Calculated properties

Formula	Space group	Case	Functional	Remark	Result
Ca-doped InP (F-43m, 3.1×10²⁰ cm⁻³, 1.56% of In sites substituted)	-	periodically repeated neutral impurity, at the pure host's r2SCAN+rVV10 lattice constants, SOC not included	LAK on r2SCAN geometries	not checked against measurements	number of mobile holes per impurity atom 1
monoclinic hafnia	P2_1/c, monoclinic	La–Zr complex (La_Hf–Zr_Hf), total magnetic moment 3 μB for q = +2 and 2 μB for q = +1	HSE	such values missed their lab check	effective phonon energy at charge +2, +2/+1 configuration coordinate 25 meV; lattice relaxation energy in charge state +1, starting from the relaxed structure of charge state +2 1.26 eV; Huang-Rhys parameter for charge state +1, from the relaxed geometry of charge state +2 38; effective phonon energy at charge +1, +2/+1 configuration coordinate 29 meV; FWHM at 0 K of the luminescence from electron capture by a centre of charge +2 0.53 eV
the reaction (CH3)2NNH2* → CH3N(CH2)NH2* + H* on Ir(111) precovered with 1.9 (Cp) per nm²	-	1.61 nm² cell	RPBE//rev-vdW-DF2	the layer has a lower arrangement that the search missed; any barrier to entering the layer is left out	Ea,app (from the gas-phase reactant) 0.93 eV
N_O with added H near the a-Al2O3/a-InGaZnO4 interface	-	2.7 Å deep in a-Al2O3, measured from interface 1	HSE	one site in one model; a metastable level; the glass itself may hold the carrier; this method missed its lab check	(+1/0) charge transition level above the a-InGaZnO4 VBM 0.97 eV
non-crystalline SiO2 bearing 4.1 fluorine atoms per nm²	-	etch step (*O)SiF3 + NF3(g) → *ONF2 + SiF4(g) (NF3 breaking the last Si-O back bond; once the site has reacted with 1 HF), Si site, reactant r(Si-F) = 1.56, 1.57, 1.57 Å and r(Si-O) = 1.61 Å, rupture of the 1.61 Å bond, A_cell = 1.45 nm²	RPBE//r2SCAN+rVV10	not checked against measurements; a better way to the gas may need less; one patch of a glass that a learned potential made; one site of one small amorphous model; the surface is metastable, as it has a lower form	desorption energy of the gas-phase product -0.42 eV
Sc-doped rutile TiO2 with 1 Sc replacing Ti and 1 interstitial Li per 16 formula units	-	most stable configuration found, fully relaxed cell, P1 symmetry	GGA-PBEsol	not checked against measurements; the rutile cell can't hold a distortion that may lower it	minimum Γ-point optical phonon wavenumber (49-atom cell, without LO/TO splitting) 57 1/cm; ω_max(Γ) (optical modes, 49-atom cell, no LO-TO splitting) 799 1/cm
In2O3 in the amorphous phase	-	O atom (bonded to 4 In at 2.07 to 2.49 Å), non-defective cell, melt-quench realization 5	LAK on r2SCAN geometries	such values missed their lab check; a learned potential made the glass	electric quadrupole coupling constant C_Q of the O-17 nucleus -1.22 MHz
Ge(100)-(2×1):H (one H on each dimer atom) with 6.3 H per nm² replaced by F	-	removal of one surface atom as GeF2(g), in-plane supercell area: 1.28 nm2	rev-vdW-DF2//r2SCAN+rVV10	not checked against measurements; an upper bound	removal energy at the easiest site found, with any ligands taken from the surface 1.84 eV
bare Rh(111) surface	-	band of the antisymmetric Rh-O stretch of O bonded to C and three Rh (mixed with the skeletal bend at Rh bonded to O and 9 Rh; 2 modes per cell) at the reacting site before the step OMe* → O* + CH3* (earlier: OMe is adsorbed alone), slab model with a cell area of 1.0 nm²	r2SCAN+rVV10	such values missed their lab check in r2SCAN+rVV10	ν̃_harm of the band's lowest-wavenumber component 328 1/cm; ω_harm (highest mode of the band) 335 1/cm
the gas-phase oxidative addition Rh(acac)(cod) + CH4 → RhH(acac)(CH3)(cod)	-	acac: acetylacetonate, cod: 1,5-cyclooctadiene	ωB97X-D3(BJ)	a species has a lower, rearranged form	C–H distance in the product (broken bond) 2.38 Å; MBO of the broken C–H bond in the product 0.04; r_Rh–C (new bond, product geometry) 2.03 Å; Mayer bond index for the Rh-C bond formed in the product 1.02; r_Rh–H (new bond, product geometry) 1.52 Å; Mayer bond index for the Rh-H bond formed in the product 0.85
pristine TiN(100)	-	ordered monolayer of the phosphonic acid C6H6F9O3P (R-PO(OH)2 → RPO3H* + ½ H2, R = 1H,1H,2H,2H-perfluorohexyl), molecules packed at 3.74 per nm², 2 to a cell	BEEF-vdW on rev-vdW-DF2 geometries	not checked against measurements	reaction energy per molecule relative to the uncoated surface and gas-phase molecules (negative = favorable) -3.22 eV; Φ_bare 3.14 eV
WCl5/Ti(0001), clean surface	-	molecular adsorption, coverage 0.84 nm⁻²	r2SCAN+rVV10	the slab's magnetism is unchecked; the slab's magnetism is probably much exaggerated; at best metastable, as a reacted form is lower in r2SCAN+rVV10; some Bader basins are ill defined	net Bader charge of the adsorbate -3.14 e
pristine Ni(111)	-	ordered monolayer of the phosphonic acid C8H19O3P (R-PO(OH)2 → RPO3H* + ½ H2, R = octyl), molecules packed at 3.21 per nm², 1 to a cell	rev-vdW-DF2	this kind of calculation missed its lab check; such changes were mostly too negative	work function shift ΔΦ on coating -1.29 eV
Co_i (intralayer) in free-standing monolayer 1T-HfS2	-	-	dielectric-dependent range-separated hybrid r2SCAN	a further charge may be stable	one and only stable charge state 0.00 e
germanium monotelluride (GeTe)	R3m, rhombohedral	polar rhombohedral structure, in uniaxial strain normal to (11-20), lateral lattice held	r²SCAN	on a k-mesh that may miss the band edges; past the first instability in r2SCAN	calculated Eg at 24% strain in tension 0.00 eV; calculated Eg at 27% strain in tension 0.00 eV; calculated Eg at 30% strain in tension 0.00 eV
reaction Mo(C6H6)2* → Mo(cyclo[CCHCHCHCHCH])(C6H6)* + H* on Mo(110) precovered with 9.1 CO per nm²	-	periodic surface cell of 1.75 square nanometres	harmonic transition-state theory on r2SCAN+rVV10//rev-vdW-DF2	the same calculation in rev-vdW-DF2 missed its lab check on clean surfaces' barriers; the barrier may be too low, as DFT didn't follow the whole path; any barrier to entering the layer is left out; DFT didn't follow the whole path; may be too fast, as any rise to the separated fragments isn't counted	common logarithm of the reaction probability per surface collision from the gas phase at 300 °C, layer blocking not included 0.0